Relaxed structures from a DFT study of Gd on Al's site in Al4Sb3As (P-43m)

They can include metastable forms and reference structures, such as a clean host or a free molecule. Learned potentials proposed many of the starting structures, and made any amorphous part.

A periodic cell (Al23As6GdSb18), relaxed in r2SCAN+rVV10 with forces of up to 0.10 eV/Å left:
48
Lattice="-6.0351 -6.0351 6.0351 -6.0351 6.0351 6.0351 -6.0351 0 -12.0703" pbc="T T T"
Al -10.599 -1.401 -7.492
Al -7.487 1.502 -7.497
Sb -8.941 -2.86 -6.055
As -6.016 0.057 -6.073
As -12.065 0.012 -6.03
Sb -9.061 3.038 -6.02
Gd -10.711 -4.771 -4.707
Al -13.514 -1.407 -4.559
Al -7.411 -1.352 -4.573
Al -10.618 1.455 -4.59
Al -4.579 1.466 -4.629
Sb -3.06 -0.012 -3.082
Sb -6.035 -2.993 -3.012
Sb -15.088 0.027 -2.969
Sb -9.042 0.029 -3.011
Sb -12.058 3.032 -3.036
Sb -12.059 -2.874 -2.918
Al -4.582 -1.447 -1.451
Al -10.587 -1.36 -1.367
Al -13.489 1.497 -1.426
Al -7.475 1.472 -1.448
Al -10.618 4.57 -1.414
Sb -9.022 -2.984 0.021
As -6.038 -0.009 -0.03
Sb -9.068 2.987 0.029
As -12.071 0.049 0.051
Al -4.581 1.418 1.383
Al -7.49 4.568 1.44
Al -13.48 -1.459 1.468
Al -7.456 -1.429 1.467
Al -10.617 1.45 1.503
Sb -6.043 2.941 2.944
Sb -12.027 -3.029 3.021
Sb -6.022 -3.004 3.043
Sb -9.039 -0.006 3.043
Sb -3.004 0.032 2.982
Sb -14.93 -0.074 3.189
Al -7.559 -4.593 4.507
Al -4.609 4.496 4.5
Al -10.603 -1.45 4.608
Al -7.475 1.452 4.601
Al -13.442 1.483 4.667
As -6.313 5.76 5.761
Sb -9.131 2.944 6.032
Sb -9.024 -3.009 6.051
As -12.052 -0.025 6.077
Al -10.652 1.413 7.529
Al -7.578 4.495 7.46

A periodic cell (Al23As6GdSb18, charge +2), relaxed in r2SCAN+rVV10 with forces of up to 0.10 eV/Å left:
48
Lattice="-6.0351 -6.0351 6.0351 -6.0351 6.0351 6.0351 -6.0351 0 -12.0703" pbc="T T T"
Al -7.518 1.576 -7.508
Al -10.614 -1.437 -7.433
As -12.046 0.022 -6
As -6.155 0.107 -5.994
Sb -9.105 3.146 -6.008
Sb -9.083 -3.025 -5.946
Gd -10.488 -5.342 -4.592
Al -13.414 -1.494 -4.552
Al -7.535 -1.41 -4.563
Al -10.618 1.497 -4.579
Al -4.603 1.49 -4.63
Sb -11.926 -3.12 -3.062
Sb -3.104 0.006 -3.084
Sb -12.101 3.107 -3.073
Sb -6.049 -2.997 -3.033
Sb -14.976 -0.003 -2.986
Sb -9.078 0.051 -3.005
Al -10.625 -1.446 -1.477
Al -4.606 -1.419 -1.452
Al -7.483 1.479 -1.476
Al -13.513 1.549 -1.419
Al -10.822 4.657 -1.366
Sb -9.049 -2.951 0.029
As -6.042 0.035 -0.03
As -12.036 0.066 -0.03
Sb -9.03 3.105 -0.035
Al -13.425 -1.415 1.421
Al -7.443 -1.398 1.446
Al -1.568 -1.409 1.409
Al -4.579 1.452 1.397
Al -10.623 1.477 1.457
Al -7.461 4.636 1.473
Sb -6.001 -2.972 3.012
Sb -9.015 0.051 2.998
Sb -3.05 0.051 3.048
Sb -6.058 2.965 2.967
Sb -12.013 -2.972 3.055
Sb -14.66 -0.319 3.573
Al -7.604 -4.484 4.449
Al -10.579 -1.371 4.627
Al -7.445 1.448 4.625
Al -13.322 1.565 4.827
As -6.36 5.876 5.694
Sb -9.032 -2.97 6.048
Sb -9.09 2.997 5.993
As -11.938 0.023 6.182
Al -10.523 1.468 7.587
Al -10.657 -1.454 10.49

A periodic cell (Al23As6GdSb18, charge -2), relaxed in r2SCAN+rVV10 with forces of up to 0.16 eV/Å left:
48
Lattice="-6.0351 -6.0351 6.0351 -6.0351 6.0351 6.0351 -6.0351 0 -12.0703" pbc="T T T"
Sb -9.026 0.06 -9.053
Al -7.36 1.589 -7.598
Sb -9.022 2.978 -6.068
Sb -9.045 -2.864 -6.001
As -6.035 0.079 -6.048
Al -7.462 -1.348 -4.582
Al -10.601 1.444 -4.634
Al -4.581 1.473 -4.612
Al -13.426 -1.524 -4.438
Sb -11.782 -3.192 -3.218
Sb -11.99 3.107 -3.125
Sb -6.081 -2.983 -2.999
Sb -15.082 0.004 -2.951
Sb -9.11 0.008 -2.979
Sb -3.053 0.025 -3.024
Sb -6.003 2.965 -2.931
Al -10.78 -1.478 -1.482
Al -4.606 -1.438 -1.45
Al -13.448 1.704 -1.501
Al -7.538 1.43 -1.41
Al -10.611 4.607 -1.401
Al -7.461 -4.523 -1.315
As -0.16 -0.06 -0.125
Sb -9.094 -2.909 0.032
As -6.053 -0.017 0.003
As -12.177 0.058 0.03
Sb -9.099 3.005 0.045
Gd -15.484 0.262 0.31
Al -1.51 -1.434 1.394
Al -4.566 1.415 1.403
Al -7.499 -1.41 1.499
Al -10.691 1.453 1.479
Al -7.532 4.599 1.471
Al -13.522 -1.515 1.628
Sb -6.122 2.893 2.947
Sb -9.111 0.006 3.05
Sb -6.049 -2.982 3.065
Sb -15.035 0.075 3.229
Al -4.754 4.443 4.505
Al -7.554 -4.553 4.6
Al -4.583 -1.368 4.585
Al -7.541 1.424 4.649
Al -10.646 -1.411 4.665
Sb -9.061 -2.942 6.099
As -12.075 0.01 6.128
As -6.078 -0.001 6.068
Sb -9.123 3.003 6.064
Al -10.637 1.437 7.569

A periodic cell (Al23As6GdSb18, charge -2, atomic moments summing to 0.8 μB), relaxed in r2SCAN+rVV10 with forces of up to 0.17 eV/Å left:
48
Lattice="-6.0351 -6.0351 6.0351 -6.0351 6.0351 6.0351 -6.0351 0 -12.0703" pbc="T T T"
Sb -9.031 0.061 -9.04
Al -7.391 1.605 -7.572
Al -10.622 -1.361 -7.471
As -6.051 0.086 -6.043
Sb -9.058 3.008 -6.032
Sb -9.101 -2.821 -5.939
Al -7.475 -1.331 -4.574
Al -10.624 1.439 -4.607
Al -4.573 1.467 -4.612
Al -13.418 -1.517 -4.453
Sb -11.801 -3.174 -3.192
Sb -12.027 3.09 -3.085
Sb -6.078 -2.985 -3.011
Sb -9.098 0.025 -2.961
Sb -3.049 0.023 -3.02
Sb -5.98 2.954 -2.923
Al -10.763 -1.467 -1.476
Al -4.616 -1.441 -1.455
Al -13.514 1.69 -1.46
Al -7.538 1.454 -1.396
Al -10.634 4.63 -1.409
Sb -9.08 -2.937 0.019
As -12.142 0.03 0.039
As -6.064 -0.012 0.005
Sb -9.118 3.02 0.043
Gd -15.41 0.253 0.242
Al -1.495 -1.424 1.407
Al -4.564 1.411 1.399
Al -7.502 -1.428 1.496
Al -10.682 1.442 1.481
Al -7.534 4.592 1.464
Al -13.483 -1.507 1.641
Sb -6.122 2.889 2.931
Sb -6.038 -2.984 3.06
Sb -9.104 0.002 3.058
Sb -15.048 0.062 3.192
Al -4.747 4.454 4.463
Al -7.517 -4.58 4.587
Al -7.547 1.442 4.644
Al -10.627 -1.435 4.67
Al -13.493 1.492 4.687
As -6.149 5.956 5.924
Sb -9.03 -2.981 6.086
As -12.08 0.009 6.11
As -6.089 0.015 6.062
Sb -9.121 3.019 6.062
Al -10.643 1.443 7.544
Sb -9.059 -0.01 9.058

A periodic cell (Al23As6GdSb18, charge -4), relaxed in r2SCAN+rVV10 with forces of up to 0.18 eV/Å left:
48
Lattice="-6.0351 -6.0351 6.0351 -6.0351 6.0351 6.0351 -6.0351 0 -12.0703" pbc="T T T"
Al -7.138 -1.253 -10.502
Sb -9.005 0.013 -9.067
Al -7.438 1.495 -7.525
Al -10.525 -1.381 -7.43
Al -10.525 4.508 -7.436
As -5.997 0.007 -6.082
As -12.041 0.029 -5.991
Sb -8.967 2.967 -5.965
Sb -9.027 -2.957 -5.911
Gd -11.154 -5.094 -5.311
Al -7.407 -1.394 -4.568
Al -4.643 1.482 -4.627
Al -13.469 -1.405 -4.477
Al -10.594 1.456 -4.521
Sb -11.962 -3.052 -3.063
Sb -5.984 -2.987 -2.957
Sb -9.011 0.008 -2.96
Sb -3.072 0.118 -3.036
Sb -15.063 0.026 -2.917
Sb -12.029 2.96 -2.892
Al -4.454 -1.472 -1.392
Al -10.65 -1.438 -1.43
Al -7.448 1.477 -1.399
Al -10.513 4.581 -1.436
Al -13.514 1.487 -1.309
Sb -9.047 -2.958 0.047
As -5.99 -0.019 -0.038
As -12.074 -0.019 0.088
Sb -8.988 3.031 0.095
Al -4.55 1.4 1.415
Al -7.446 -1.384 1.468
Al -10.611 1.454 1.49
Al -13.558 -1.408 1.575
Al -7.438 4.638 1.576
Sb -5.961 -2.907 3.014
Sb -15.171 0.124 2.987
Sb -5.95 2.949 3.006
Sb -12.053 -2.986 3.072
Sb -9.029 0.031 3.078
Al -7.543 -4.346 4.534
Al -13.557 1.466 4.602
Al -10.648 -1.378 4.658
Al -7.458 1.499 4.664
As -6.734 5.484 5.141
Sb -9.082 -2.902 6.109
As -12.101 0.059 6.09
Sb -8.931 3.067 6.228
Al -10.588 1.451 7.531

A periodic cell (Al23As6GdSb18, charge -4, atomic moments summing to 0.7 μB), relaxed in r2SCAN+rVV10 with forces of up to 0.15 eV/Å left:
48
Lattice="-6.0351 -6.0351 6.0351 -6.0351 6.0351 6.0351 -6.0351 0 -12.0703" pbc="T T T"
Al -7.359 -1.385 -10.483
Sb -9.06 0.031 -9.03
Al -7.451 1.506 -7.515
Al -10.549 -1.449 -7.415
As -6.02 0.006 -6.086
As -12.049 0 -6.017
Sb -8.992 2.998 -5.979
Sb -9.042 -3.016 -5.921
Gd -11.172 -5.146 -5.174
Al -7.434 -1.414 -4.593
Al -10.604 1.448 -4.571
Al -4.621 1.456 -4.636
Al -13.459 -1.449 -4.528
Sb -11.969 -3.028 -3.033
Sb -5.989 -2.982 -2.975
Sb -15.044 0.031 -3.002
Sb -9.022 0.01 -2.994
Sb -3.032 0.102 -3.05
Sb -12.008 2.985 -2.939
Al -10.523 4.619 -1.451
Al -16.542 -1.43 -1.387
Al -10.646 -1.406 -1.427
Al -4.474 -1.449 -1.423
Al -13.523 1.495 -1.376
Al -7.446 1.48 -1.445
As -6.006 0 -0.054
Sb -9.05 -2.957 0.037
As -12.082 0.012 0.057
Sb -9.011 3.02 0.053
Al -4.572 1.421 1.405
Al -13.548 -1.389 1.543
Al -7.44 -1.396 1.452
Al -10.609 1.448 1.485
Al -7.453 4.593 1.528
Sb -12.033 -2.983 3.03
Sb -5.985 -2.945 3.006
Sb -15.115 0.129 3.012
Sb -5.921 2.991 3.015
Sb -9.014 0.032 3.063
Al -7.477 -4.429 4.574
Al -10.627 -1.401 4.636
Al -13.524 1.478 4.62
Al -7.437 1.517 4.642
As -6.751 5.378 5.314
Sb -9.062 -2.958 6.067
As -12.11 0.022 6.069
Sb -9.023 3.007 6.173
Al -10.64 1.427 7.503

A periodic cell (Al23As6GdSb18, charge -3, atomic moments summing to 0.4 μB), relaxed in r2SCAN+rVV10 with forces of up to 0.19 eV/Å left:
48
Lattice="-6.0351 -6.0351 6.0351 -6.0351 6.0351 6.0351 -6.0351 0 -12.0703" pbc="T T T"
Sb -9.023 0.049 -9.048
Al -7.388 1.598 -7.573
Al -10.622 -1.368 -7.474
As -6.05 0.075 -6.046
Sb -9.051 2.971 -6.035
Sb -9.127 -2.852 -5.932
Al -7.485 -1.348 -4.586
Al -10.628 1.427 -4.613
Al -4.584 1.469 -4.615
Al -13.431 -1.529 -4.449
Sb -11.8 -3.178 -3.188
Sb -12.018 3.087 -3.096
Sb -6.084 -2.981 -3.007
Sb -15.088 -0.002 -3.014
Sb -9.104 0.012 -2.962
Sb -3.051 0.029 -3.023
Sb -5.99 2.962 -2.926
Al -10.772 -1.471 -1.463
Al -4.615 -1.432 -1.456
Al -13.505 1.717 -1.458
Al -7.543 1.448 -1.401
Al -10.621 4.624 -1.415
Sb -9.082 -2.932 0.025
As -12.141 0.049 0.038
As -6.064 -0.012 0.008
Sb -9.102 3.031 0.044
Gd -15.361 0.218 0.213
Al -1.476 -1.418 1.388
Al -4.565 1.409 1.407
Al -7.506 -1.418 1.5
Al -10.684 1.459 1.472
Al -7.525 4.604 1.473
Al -13.506 -1.517 1.634
Sb -6.116 2.895 2.949
Sb -6.046 -2.98 3.061
Sb -9.112 0.008 3.054
Sb -15.063 0.086 3.185
Al -4.736 4.453 4.489
Al -7.523 -4.578 4.599
Al -7.546 1.433 4.649
Al -10.635 -1.42 4.671
Al -13.5 1.49 4.692
As -6.129 5.99 5.932
Sb -9.047 -2.972 6.086
As -12.075 0.013 6.116
As -6.095 -0.002 6.06
Sb -9.116 3.027 6.059
Al -10.638 1.449 7.549

A periodic cell (Al23As6GdSb18, charge -3, atomic moments summing to 1 μB), relaxed in r2SCAN+rVV10 with forces of up to 0.13 eV/Å left:
48
Lattice="-6.0351 -6.0351 6.0351 -6.0351 6.0351 6.0351 -6.0351 0 -12.0703" pbc="T T T"
Al -7.4 -1.372 -10.495
Sb -9.063 0.047 -9.015
Al -7.458 1.526 -7.498
Al -10.541 -1.433 -7.397
As -6.021 0.032 -6.076
As -12.043 0.013 -6.009
Sb -9.008 3.024 -5.972
Sb -9.012 -2.993 -5.919
Gd -11.107 -5.087 -5.095
Al -7.421 -1.395 -4.581
Al -10.598 1.458 -4.562
Al -4.62 1.48 -4.635
Al -13.441 -1.43 -4.514
Sb -3.051 0.085 -3.07
Sb -11.965 -3.001 -2.994
Sb -5.989 -2.975 -2.971
Sb -9.018 0.02 -2.987
Sb -15.026 0.053 -2.998
Sb -12.008 3.013 -2.958
Al -16.545 -1.417 -1.42
Al -10.626 -1.394 -1.402
Al -4.483 -1.442 -1.416
Al -13.501 1.516 -1.373
Al -7.451 1.487 -1.433
Al -10.535 4.622 -1.438
Sb -9.026 -2.955 0.044
As -6.008 -0.001 -0.04
As -12.072 0.028 0.068
Sb -9.018 3.027 0.056
Al -4.574 1.42 1.414
Al -13.535 -1.392 1.545
Al -7.431 -1.396 1.478
Al -10.603 1.462 1.497
Al -7.45 4.594 1.52
Sb -12.027 -2.981 3.045
Sb -5.971 -2.953 3.037
Sb -5.929 2.999 3.014
Sb -9.007 0.042 3.073
Sb -15.077 0.109 3.057
Al -7.512 -4.466 4.545
Al -10.598 -1.409 4.641
Al -13.495 1.485 4.634
Al -7.431 1.52 4.652
As -6.698 5.434 5.36
Sb -9.035 -2.964 6.093
As -12.084 0.01 6.075
Sb -9.031 3.017 6.169
Al -10.63 1.429 7.512

A periodic cell (Al23As6GdSb18, charge -1, atomic moments summing to 0.4 μB), relaxed in r2SCAN+rVV10 with forces of up to 0.26 eV/Å left:
48
Lattice="-6.0351 -6.0351 6.0351 -6.0351 6.0351 6.0351 -6.0351 0 -12.0703" pbc="T T T"
Sb -9.035 0.067 -9.046
Al -7.368 1.591 -7.594
Sb -9.03 3.02 -6.064
Sb -9.02 -2.834 -6.009
As -6.038 0.089 -6.043
Al -7.45 -1.335 -4.568
Al -10.597 1.454 -4.629
Al -4.57 1.47 -4.606
Al -13.42 -1.513 -4.442
Sb -11.791 -3.184 -3.215
Sb -11.994 3.111 -3.113
Sb -6.071 -2.99 -3.004
Sb -9.103 0.018 -2.979
Sb -3.049 0.016 -3.021
Sb -15.09 -0.004 -2.946
Sb -5.991 2.956 -2.927
Al -10.77 -1.474 -1.49
Al -13.452 1.683 -1.505
Al -4.606 -1.447 -1.449
Al -7.534 1.436 -1.405
Al -10.625 4.617 -1.393
Al -7.449 -4.519 -1.317
Sb -9.091 -2.918 0.03
As -12.181 0.037 0.029
As -6.054 -0.018 0
Sb -9.112 3.002 0.04
Gd -15.539 0.306 0.342
Al -1.524 -1.441 1.413
Al -4.567 1.414 1.394
Al -7.496 -1.419 1.495
Al -10.688 1.439 1.479
Al -7.538 4.59 1.462
Al -13.505 -1.509 1.642
Sb -6.127 2.886 2.928
Sb -9.107 -0.001 3.049
Sb -6.042 -2.986 3.061
Sb -15.024 0.06 3.237
Al -4.767 4.438 4.481
Al -7.548 -4.553 4.586
Al -4.587 -1.365 4.585
Al -7.541 1.429 4.64
Al -10.638 -1.425 4.662
As -6.212 5.942 5.901
Sb -9.046 -2.953 6.098
As -12.076 0.006 6.122
As -6.073 0.013 6.07
Sb -9.122 2.996 6.064
Al -10.638 1.435 7.562

A periodic cell (Al23As6GdSb18, charge +1, atomic moments summing to 0.5 μB), relaxed in r2SCAN+rVV10 with forces of up to 0.14 eV/Å left:
48
Lattice="-6.0351 -6.0351 6.0351 -6.0351 6.0351 6.0351 -6.0351 0 -12.0703" pbc="T T T"
Al -10.623 -1.418 -7.466
Al -7.5 1.546 -7.526
Sb -9.018 -2.935 -6.006
As -12.066 0.018 -6.014
As -6.098 0.084 -6.043
Sb -9.095 3.103 -6.033
Gd -10.487 -5.183 -4.697
Al -13.456 -1.477 -4.56
Al -7.474 -1.382 -4.569
Al -10.619 1.475 -4.594
Al -4.613 1.483 -4.634
Sb -11.949 -3.073 -3.064
Sb -3.099 0.016 -3.087
Sb -12.077 3.085 -3.071
Sb -6.033 -2.997 -3.032
Sb -15.019 -0.005 -2.973
Sb -9.064 0.039 -3.016
Al -10.615 -1.438 -1.469
Al -4.597 -1.429 -1.461
Al -7.5 1.477 -1.458
Al -13.497 1.534 -1.435
Al -10.723 4.605 -1.378
Sb -9.05 -2.96 0.029
As -12.05 0.042 -0.023
As -6.052 0.01 -0.035
Sb -9.071 3.032 0.012
Al -1.573 -1.469 1.414
Al -13.45 -1.433 1.418
Al -4.596 1.428 1.392
Al -7.459 -1.412 1.46
Al -10.621 1.439 1.473
Al -7.5 4.604 1.459
Sb -12.044 -2.997 3.039
Sb -6.014 -2.992 3.02
Sb -9.038 0.012 3.03
Sb -3.043 0.042 3.019
Sb -6.072 2.95 2.951
Sb -14.717 -0.217 3.448
Al -7.604 -4.517 4.467
Al -4.646 4.542 4.463
Al -10.608 -1.412 4.62
Al -7.478 1.45 4.615
Al -13.349 1.561 4.782
As -6.376 5.825 5.708
Sb -9.125 2.972 6.015
Sb -9.053 -2.991 6.052
As -11.999 -0.003 6.146
Al -10.577 1.427 7.567

A periodic cell (Al23As6GdSb18, charge +1, atomic moments summing to 0.5 μB), relaxed in r2SCAN+rVV10 with forces of up to 0.14 eV/Å left:
48
Lattice="-6.0351 -6.0351 6.0351 -6.0351 6.0351 6.0351 -6.0351 0 -12.0703" pbc="T T T"
Sb -8.965 -0.021 -9.034
Al -7.513 1.643 -7.452
Al -10.556 -1.494 -7.35
As -6.018 0.046 -6.147
As -12.023 0.061 -6.029
Sb -9.095 3.119 -5.989
Sb -9.225 -3.212 -5.756
Al -7.527 -1.462 -4.693
Al -4.559 1.458 -4.665
Al -10.623 1.504 -4.544
Gd -11.603 -5.555 -3.672
Sb -6.008 -2.926 -3.064
Sb -3.002 0.03 -3.104
Sb -8.978 0.067 -3.06
Sb -12.024 -2.757 -2.958
Sb -15.038 0.09 -2.996
Sb -12.1 3.118 -3.016
Al -4.56 -1.384 -1.509
Al -7.394 1.472 -1.492
Al -10.526 -1.296 -1.398
Al -10.486 4.579 -1.41
Al -13.56 1.553 -1.333
Sb -9.006 -2.971 -0.013
As -5.984 0.015 -0.027
As -12.003 0.108 0.01
Sb -8.963 2.994 0.005
Al -13.383 -1.436 1.389
Al -7.428 -1.412 1.437
Al -4.526 1.419 1.425
Al -7.426 4.607 1.428
Al -10.582 1.5 1.489
Sb -5.979 2.991 2.949
Sb -11.978 -3 2.986
Sb -5.975 -2.952 3.027
Sb -9.005 0.016 3.005
Sb -14.791 0.03 3.068
Al -7.517 -4.531 4.491
Al -7.413 1.454 4.543
Al -10.563 -1.425 4.59
Al -13.369 1.553 4.651
As -6.185 5.919 5.79
Sb -9.148 2.919 5.907
As -12.009 0.012 6.049
Sb -9.002 -2.994 6.05
Al -7.62 4.468 7.288
Al -7.475 -1.347 7.468
Al -10.622 1.454 7.519
Al -10.606 -1.446 10.518

A periodic cell (Al23As6GdSb18, charge +1, atomic moments summing to 0.5 μB), relaxed in r2SCAN+rVV10 with forces of up to 0.20 eV/Å left:
48
Lattice="-6.0351 -6.0351 6.0351 -6.0351 6.0351 6.0351 -6.0351 0 -12.0703" pbc="T T T"
Sb -9.009 0.021 -9.072
Al -10.533 -1.421 -7.466
Al -7.494 1.434 -7.411
Sb -8.712 -2.831 -6.109
As -12.024 -0.029 -6.004
As -5.949 0.075 -6.039
Sb -9.045 3.034 -5.981
Gd -11.142 -4.219 -5.141
Al -10.593 1.423 -4.567
Al -13.478 -1.429 -4.506
Al -7.305 -1.324 -4.521
Sb -3.112 -0.043 -3.106
Sb -6.011 -3.015 -2.974
Sb -15.103 0.004 -2.988
Sb -9.012 0.009 -2.993
Sb -12.023 3.025 -3.019
Sb -12.086 -2.846 -2.71
Al -13.418 1.393 -1.461
Al -10.576 4.691 -1.518
Al -4.571 -1.469 -1.42
Al -7.441 1.46 -1.423
Al -10.512 -1.338 -1.27
Sb -9.052 3.054 -0.057
As -6.002 -0.019 0.008
Sb -8.948 -3 0.056
As -12.032 0.051 0.099
Al -10.628 -4.481 1.44
Al -4.558 1.423 1.408
Al -7.487 4.573 1.423
Al -7.403 -1.444 1.523
Al -13.568 -1.345 1.516
Al -10.579 1.524 1.475
Sb -15.258 0.239 2.844
Sb -6.05 2.939 2.946
Sb -9.024 0.011 3.021
Sb -5.977 -3.069 3.107
Sb -12.079 -2.956 3.05
Al -7.573 -4.708 4.485
Al -13.565 1.425 4.534
Al -4.569 4.45 4.504
Al -10.569 -1.44 4.608
Al -7.449 1.415 4.61
As -6.294 5.66 5.775
As -12.099 -0.028 6.006
Sb -9.102 2.919 6.037
Sb -8.957 -3.045 6.054
Al -10.671 1.39 7.478
Al -7.566 4.45 7.502

A periodic cell (Al23As6GdSb18), relaxed in r2SCAN+rVV10 with forces of up to 0.15 eV/Å left:
48
Lattice="-6.0351 -6.0351 6.0351 -6.0351 6.0351 6.0351 -6.0351 0 -12.0703" pbc="T T T"
Al -7.514 1.523 -7.543
Sb -8.939 -2.75 -6.143
As -6.068 0.087 -6.074
Sb -9.104 3.067 -6.057
Gd -10.529 -4.88 -4.888
Al -13.54 -1.435 -4.558
Al -7.45 -1.319 -4.569
Al -10.653 1.472 -4.62
Al -4.631 1.495 -4.636
Sb -12.023 -3.001 -3.063
Sb -3.129 0.011 -3.086
Sb -12.098 3.053 -3.067
Sb -6.085 -2.999 -3.032
Sb -15.127 0.01 -2.962
Sb -9.104 0.043 -3.02
Sb -6.058 3.016 -3.014
Al -10.67 -1.411 -1.451
Al -4.642 -1.442 -1.467
Al -13.527 1.518 -1.457
Al -7.545 1.48 -1.452
Al -10.69 4.569 -1.399
Sb -9.084 -2.955 0.008
As -12.135 0.023 0.011
As -6.097 0.002 -0.04
Sb -9.131 2.991 0.031
Al -1.618 -1.516 1.435
Al -4.646 1.446 1.365
Al -7.564 4.587 1.441
Al -13.548 -1.442 1.484
Al -7.513 -1.417 1.462
Al -10.677 1.428 1.474
Sb -6.122 2.951 2.937
Sb -6.076 -3.003 3.033
Sb -9.101 0 3.036
Sb -3.077 0.07 2.967
Sb -14.964 -0.083 3.27
Al -7.638 -4.564 4.497
Al -4.646 -1.354 4.543
Al -4.709 4.512 4.493
Al -10.674 -1.43 4.6
Al -7.553 1.465 4.598
Al -13.48 1.508 4.688
As -6.413 5.788 5.761
Sb -9.095 -2.979 6.038
As -6.097 0.034 6.037
Sb -9.191 2.963 6.036
As -12.104 -0.01 6.089
Al -10.682 1.411 7.534

A periodic cell (Al23As6GdSb18), relaxed in r2SCAN+rVV10 with forces of up to 0.23 eV/Å left:
48
Lattice="-6.0351 -6.0351 6.0351 -6.0351 6.0351 6.0351 -6.0351 0 -12.0703" pbc="T T T"
Al -7.423 1.527 -7.568
Sb -8.871 -2.728 -6.141
As -6.014 0.086 -6.058
Sb -9.038 3.065 -6.061
As -12.082 0.019 -6.013
Gd -10.275 -5.037 -5.035
Al -10.584 1.461 -4.623
Al -4.574 1.49 -4.622
Al -13.448 -1.488 -4.524
Al -7.387 -1.321 -4.548
Sb -11.872 -3.123 -3.157
Sb -3.078 0.002 -3.068
Sb -12.031 3.045 -3.069
Sb -9.056 0.028 -3.006
Sb -6.009 3.001 -2.993
Sb -15.064 -0.023 -2.934
Al -10.634 -1.473 -1.487
Al -4.587 -1.464 -1.455
Al -13.461 1.52 -1.455
Al -7.497 1.46 -1.434
Al -10.647 4.552 -1.373
Sb -9.029 -2.96 0.02
As -12.088 -0.011 0.002
As -6.041 -0.014 -0.028
Sb -9.083 2.973 0.048
Al -4.59 1.436 1.375
Al -13.499 -1.452 1.516
Al -1.572 -1.523 1.457
Al -7.454 -1.43 1.475
Al -10.626 1.395 1.474
Al -7.517 4.573 1.458
Sb -6.018 -3.022 3.046
Sb -9.052 -0.022 3.048
Sb -3.028 0.069 2.986
Sb -6.08 2.929 2.952
Sb -12.062 3.013 3.009
Sb -14.92 -0.088 3.317
Al -7.591 -4.566 4.516
Al -4.686 4.499 4.512
Al -10.626 -1.443 4.619
Al -4.6 -1.358 4.552
Al -7.506 1.442 4.615
Al -13.417 1.5 4.714
As -6.372 5.801 5.802
Sb -9.044 -2.981 6.058
As -12.048 -0.024 6.113
Sb -9.134 2.946 6.055
Al -10.615 1.386 7.556

A periodic cell (Al23As6GdSb18), relaxed in r2SCAN+rVV10:
48
Lattice="-6.0351 -6.0351 6.0351 -6.0351 6.0351 6.0351 -6.0351 0 -12.0703" pbc="T T T"
Al -7.49 1.501 -7.492
Sb -8.938 -2.844 -6.078
As -6.003 0.062 -6.074
Sb -9.058 3.047 -6.021
Gd -10.67 -4.762 -4.671
Al -13.521 -1.392 -4.573
Al -7.411 -1.35 -4.578
Al -10.617 1.463 -4.595
Al -4.565 1.475 -4.635
Sb -3.051 -0.005 -3.086
Sb -6.032 -2.985 -3.011
Sb -15.091 0.044 -2.982
Sb -9.039 0.038 -3.021
Sb -12.049 3.046 -3.04
Sb -12.084 -2.863 -2.922
Al -4.578 -1.433 -1.459
Al -7.472 1.477 -1.455
Al -10.59 -1.355 -1.388
Al -13.486 1.503 -1.441
Al -10.606 4.569 -1.411
Sb -9.022 -2.973 0.003
As -6.034 0.005 -0.031
As -12.065 0.059 0.043
Sb -9.054 2.997 0.029
Al -4.576 1.44 1.38
Al -7.477 4.579 1.443
Al -13.46 -1.462 1.459
Al -7.463 -1.416 1.455
Al -10.615 1.465 1.495
Sb -12.02 -3.029 3.014
Sb -6.029 -2.987 3.034
Sb -9.042 0.007 3.033
Sb -3.006 0.046 2.978
Sb -6.036 2.955 2.951
Sb -14.887 -0.096 3.213
Al -7.553 -4.581 4.501
Al -4.603 4.515 4.501
Al -10.601 -1.44 4.596
Al -4.573 -1.385 4.569
Al -7.479 1.463 4.592
Al -13.421 1.484 4.679
As -6.291 5.795 5.77
Sb -9.022 -2.996 6.035
As -6.033 0.026 6.032
Sb -9.115 2.97 6.025
As -12.032 -0.013 6.081
Al -10.641 1.446 7.523
Al -7.567 4.52 7.459

A periodic cell (Al23As6GdSb18, charge -1, atomic moments summing to 0.3 μB), relaxed in r2SCAN+rVV10 with forces of up to 0.20 eV/Å left:
48
Lattice="-6.0351 -6.0351 6.0351 -6.0351 6.0351 6.0351 -6.0351 0 -12.0703" pbc="T T T"
Sb -9.042 0.001 -9.052
Al -10.541 -1.476 -7.403
Al -7.511 1.451 -7.417
Sb -8.708 -2.864 -6.094
As -12.028 0 -6.014
As -5.972 0.07 -6.039
Sb -9.045 3.035 -5.994
Gd -11.129 -4.169 -5.125
Al -10.6 1.463 -4.587
Al -13.407 -1.49 -4.532
Al -7.327 -1.336 -4.527
Sb -3.101 -0.034 -3.094
Sb -6.013 -3.015 -2.972
Sb -15.067 -0.018 -3.023
Sb -9.022 0.019 -3.006
Sb -12.021 3.015 -3.024
Sb -12.083 -2.875 -2.694
Al -13.424 1.424 -1.476
Al -10.585 4.691 -1.527
Al -4.571 -1.471 -1.418
Al -7.462 1.461 -1.432
Al -10.524 -1.34 -1.29
Sb -9.066 3.061 -0.055
As -6.016 -0.017 -0.001
Sb -8.958 -2.997 0.056
As -12.035 0.053 0.082
Al -10.633 -4.499 1.436
Al -4.553 1.417 1.401
Al -7.49 4.569 1.421
Al -7.41 -1.447 1.524
Al -13.579 -1.343 1.509
Al -10.585 1.513 1.473
Sb -15.241 0.23 2.869
Sb -6.036 2.947 2.928
Sb -12.082 -2.956 3.043
Sb -9.015 0.029 3.032
Sb -5.972 -3.068 3.099
Al -7.556 -4.702 4.503
Al -13.557 1.413 4.545
Al -4.568 4.461 4.492
Al -10.568 -1.442 4.606
Al -7.437 1.464 4.618
As -6.266 5.673 5.799
As -12.091 -0.03 6.013
Sb -8.967 -3.048 6.052
Sb -9.112 2.929 6.053
Al -10.667 1.384 7.489
Al -7.563 4.46 7.504
